DFT results

| crystal | space group | method | result |
|---|---|---|---|
| RuAl5 | I4/mcm | WC | density of states within about 0.4 eV of the Fermi level 0.452 states/eV per atom |
| ZrTaRu2 | P4/mmm | GGA-PBEsol | formation energy -0.46 eV/atom |